Simulation summary

alpha-cristobalite GeO2 in P41212 by revPBE+D3 -> calculated minimum direct band gap 3.102 eV; vs experiment: GeO2 (rutile, P42/mnm): band gap = 4.68 eV